At the r²SCAN level, Na3Ca2Ti3O8 (R-3m) shows a calculated bandgap of 0.52 eV.